Computed values

We ran HSE06 hybrid DFT on CoNi3GeSi3 (R3) (+3% biaxial strain parallel to (0001), zero out-of-plane strain) and found that its density of states within about 0.2 eV of the Fermi level is 0.218 states/eV per atom, its energy relative to the unstrained cell is 26.11 meV/atom and its mean in-plane stress, positive in tension is 11.40 GPa.

When TiMo3W2PtCu (Pm) is calculated with EAM (force field), the volume is 16 Å³ per atom.